crystal  space group  system  observed  method  result
yttrium indium oxide  R3c  -  -  PBEsol  density 6.186 g/cm³; mean distance to the nearest neighbour 2.154 Å; lattice constant a 5.633 Å; lattice constant c 14.75 Å; mean distance from the Y site to its 6 nearest neighbours 2.277 Å
Ti$_9$Nb  P$\bar{6}$m2  -  Nb0.1Ti0.9 (alloy): band gap = 0 eV (a metal, no gap)  PBEsol  calculated band gap 0.00 eV
cubic BaTiO3  Pm-3m  -1.2% biaxial strain in the (001) plane  -  SCAN  energy relative to the unstrained cell 3.976 meV/atom; mean in-plane stress, positive in tension -4.234 GPa
Li2CdGe  P-6m2  -  -  PBEsol  density of states within about 0.2 eV of the Fermi level 0.474 states/eV per atom; mean Fermi velocity 8.021 10⁵ m/s